First-principles data

Ag$_2$MgY$_4$Zn (space group R-3m, No. 166) by r²SCAN → hyperbolic spectral bandwidth Δ(ħω) 0.00 eV, mean interband ε″ (800–2500 nm) 24
Hg2Ni2SF6 (space group Fd-3m) by r2SCAN+U → bulk elastic modulus 104 GPa
VZnSn4 (space group P4/mcc) by r2SCAN with spin–orbit coupling → magnetic anisotropy constant K -0.28 MJ/m³, magnetocrystalline anisotropy (MCA) -0.23 meV per magnetic atom
BrClFe (space group Cmc2$_1$, No. 36) by r2SCAN+U+rVV10 → NN Fe–Cl separation 2.50 Å, NN Fe–Br separation 2.61 Å
Y2AgZn3Ga4 (space group P-4m2) by r²SCAN → average Y Bader charge 1.67 e, average Ag Bader charge -0.62 e, average Zn Bader charge -0.36 e, average Ga Bader charge -0.41 e
Hg3(AsO4)Br (space group P213) by r²SCAN → electron density-of-states effective mass 3.5 mₑ, effective conduction band density of states (300 K) 1.7e+20 cm^-3, energy of the next conduction band above the lowest one 0.05 eV, m$_h$* 4.5 mₑ, m$_{dh}$* 11 mₑ, effective density of states for holes at T = 300 K 8.9e+20 cm^-3
BiClSb (space group C2/m, No. 12) by r2SCAN+rVV10 → E_above_hull 27 meV/atom, atomisation energy per atom 2.74 eV atom⁻¹, ρ 6.78 g cm⁻³, ΔH$_f$ (incl. SOC) -0.485 eV atom⁻¹
CrP$_2$RbSe$_7$ (space group C2, No. 5) by r2SCAN+rVV10 shifted to the HSE06 gap → refractive index at 589 nm nearly normal to the ab plane 2.60, index of refraction for b-polarized light (589 nm) 2.87, refractive index at 589 nm for light polarized at 3° to a 2.98